Calculated properties

We ran DD-RSH-CAM on Si on B's site in h-BN in P63/mmc (remark: this method missed its lab check) and found that its (+1/0) level relative to the valence band maximum is 4.35 eV, its (+1/0) level's depth below the conduction band minimum is 2.38 eV, its (0/-1) level relative to the valence band maximum is 4.62 eV and its (0/-1) level's depth below the conduction band minimum is 2.11 eV. When BN (h-BN, P63/mmc) is measured, the defect level below the conduction band is 1.2 eV (film, for Si, donor, approximate, measured above 700 K, temperature-dependent resistivity). When BN (hexagonal, P63/mmc) is measured, the defect level below the conduction band is 1.2 eV (film, for Si, donor, measured above 700 K, temperature-dependent resistivity).
When Co substituting for Si at the (011) twin boundary in C54 TiSi2 (3.53 solute atoms per nm², with a the shortest axis and c the longest) is calculated with LDA + Landauer transport (remark: the same calculation in r2SCAN missed its lab check on pure metals' clean boundaries; what a magnetic solute adds depends strongly on the functional; the functionals differ on the solute's moment; may not be converged; its magnetic state is unsure), the spin-up specific resistance is 3.88 fΩ m² and the spin-down specific resistance is 3.88 fΩ m².